Simulation summary

Calculations on vanadium monoselenide (#194) with PBEsol (remark: not the ground state; without LO-TO splitting) yield an ω_max(Γ) of 254 cm-1.
Calculations on NiTiSi (#216) with LDA yield a formation energy from the elements of -0.8 eV per atom.